Calculated properties

HfSiO4 (I41/amd), gap: HSE06, wavelength: 266, thickness: 500
functional: r2SCAN with independent particles and HSE06's gap, at 266 nm
refractive index at 266 nm (for photon energies below the direct gap): 1.98
birefringence at 266 nm (if below the direct band gap): 0.058